First-principles data

Within optB88-vdW on rev-vdW-DF2 geometries, an ordered monolayer of the phosphonic acid C12H27O3P (R-PO(OH)2 → RPO3H* + H*, R = dodecyl, H* on a surface anion) on bare monoclinic HfO2(001) (remark: this kind of calculation missed its lab check; at one density or more, includes a rearrangement of the surface; at one density or more, protons moved, so the layer isn't quite the equation's product) is found to have a surface coverage giving the lowest energy per molecule, out of 2.53 and 3.79 of 2.53 molecules/nm².
Within DFT-r2SCAN, an In atom (bonded to 5 O; 2.66 Å from the defect) at interstitial H (charge +1; as a hydroxyl; nearest metals Ga at 2.3 Å, In at 2.7 Å, In at 2.8 Å, Ga at 2.8 Å and In at 3.0 Å) in a-InGaZnO4 (remark: not checked against measurements; a learned potential made the glass; without the cell's charged background, about 0.2 eV higher per unit of positive charge; with the core hole its sign may differ) is found to have an initial-state In 1s core-level binding energy shift relative to the In average in the defect-free film of 0.12 eV and a ΔEB(In 1s, initial state) with respect to the same site in the defect-free cell of 0.30 eV.
An O atom (in C4H15HfN2O3Si; bonded to H and Hf; one of 2 alike) of the adsorbed product of the step Hf-O-H* + SiH(NMe2)3 → Hf-O-SiH(NMe2)2* + HNMe2 (earlier: HfCl4 binds at O-H and loses Cl as HCl, then H2O replaces the grafted group's Cl with OH, releasing HCl (three times)) on silanol-terminated SiO2 (α-cristobalite, (101) face) with 4.9 single ≡Si–OH sites per nm² (coverage 0.61 per nm²) was studied in HSE06 ΔSCF on r²SCAN+rVV10 geometries (remark: its lab check passed, but had no case like this; the product may have lower forms), where its O 1s core-electron binding energy (CEBE) from the adsorbate-free substrate's vacuum level on a scale anchored to one measured line equals 537.56 eV and its XPS chemical shift of O 1s from the substrate component equals -0.39 eV.
Ru(CH3C(CH)CHC(CH2)CH3) adsorbed on Ru(10-15) was studied in optB88-vdW//rev-vdW-DF2 (remark: the same calculation in rev-vdW-DF2 missed its lab check), where its ΔEf (vs. Ru(s), CH4(g), H2(g)) equals 4.09 eV.
A gain peak (mostly the bend of CH bonded to two C and Hf) in the infrared difference spectrum (after less before, reacting groups only, field normal to the surface, 20 cm-1 line width) of the step N-H* + HfCp(NMe2)3 → N-Hf(C5H5)(NMe2)2* + HNMe2 on β-Si3N4(0001) with surface densities of 6.0 nm⁻² for NH2 and 6.0 nm⁻² for NH (1.5 nm² cell) was studied in r²SCAN+rVV10 (remark: such values missed their lab check in r2SCAN+rVV10; the product may have lower forms), where its vibrational frequency in the harmonic approximation equals 1032 1/cm.
Within HSE06-D3//r²SCAN+rVV10, EtOH adsorbed on bare Si(100), with buckled dimers (p(2×2)) (coverage 0.85 per nm², intact) (remark: the same calculation in r2SCAN+rVV10 missed its lab check) is found to have an adsorption energy, defined as E(adsorbate/surface) − E(surface) − E(free adsorbate) of -1.29 eV.
Within HSE06 on r²SCAN+rVV10 geometries, perovskite SrHfO3 ((001) film at +3% biaxial strain, space group Pnma) (remark: not checked against measurements) is found to have a computed band gap of 5.56 eV.